Computed values

Within DFT-r2SCAN, RbSbO₃ [No. 227] is found to have a mean atomic volume of 15.0 Å³/atom.
Within r2SCAN+rVV10, RbNbOCl₄ [No. 5] is found to have a mean atomic volume of 24.5 Å³/atom.
the copper scandium tin sulfide CuScSnS₃ [No. 36] was studied in DFT-r2SCAN, where its mean atomic volume equals 20.4 Å³/atom.
the Sc-Cu-Cd compound ScCuCd [No. 189] was studied in DFT-PBEsol, where its mean atomic volume equals 17.7 Å³/atom.
CaPt6B4 [P-3m1] was studied in r2SCAN+rVV10, where its mean atomic volume equals 15.3 Å³/atom.
the Ba-Pt-In compound BaPtIn₃ [No. 107] was studied in DFT-r2SCAN, where its mean atomic volume equals 27.0 Å³/atom.
Within DFT-r2SCAN, the magnesium cobalt boride MgCoB [No. 62] is found to have a mean atomic volume of 11.3 Å³/atom.
ScZn10Al2 [Immm] was studied in r2SCAN+rVV10, where its mean atomic volume equals 14.8 Å³/atom.